DFT results

Within N12, a (100)-oriented LaAu2Ag2 surface (I4/mmm) (10.0 Å thick) is found to have a density of states within about 0.2 eV of the Fermi level of 0.600 states/eV per atom.

A neutral gallium vacancy (V_Ga) (next to 4 As) in Ga4As3Sb (Pmm2) (32-atom supercell) was studied in PBEsol (remark: doubtful), where its net spin moment of the cell equals 0.931 μB and its largest spin moment on one atom equals 0.061 μB.

Within HSE06, a substitutional zirconium impurity at the tantalum site (Zr_Ta) (12-fold site) in Ta7Cu6 (R-3m) (1 of 28 replaced) is found to have a substitution energy of 0.20 eV.

Be2Zn2TeS3 (Cm) was studied in LDA, where its hole mass (harmonic mean over directions) equals 0.335 m_e.

Within HSE06, Tl substituting for In in InGaAlSb3 (P2) (1 in 4) (remark: doubtful: it includes the strain energy of another functional's geometry) is found to have a substitution energy of 0.66 eV.

Within HSE06, a (001)-oriented Au4Al surface (P2_13) (3.5 Å thick) is found to have a calculated band gap of 0.00 eV. In experiments on bulk Au4Al (P213), the band gap is 0 eV (a metal, no gap).

Au substituting for Zn (site 2 of 3) in Sr2Zn4In3Ge (C222) (1 in 12) was studied in PBEsol, where its substitution energy equals -0.48 eV.

Within r2SCAN, a substitutional chromium impurity at the germanium site (Cr_Ge) in thortveitite-type In2Ge2O7 (C2/m) (1 of 8 replaced) is found to have a lattice constant a of 6.635 Å, a lattice constant b of 8.862 Å, a lattice constant c of 4.950 Å, a mean distance from the doped site to its 4 nearest neighbours of 1.783 Å and a change in volume per atom of -0.302 %.